First-principles data

With MACE-MPA-0 (machine-learned potential), we obtain for TiNbPd4 [C2/m] (remark: without LO-TO splitting) a highest Γ-point phonon frequency of 226 cm-1.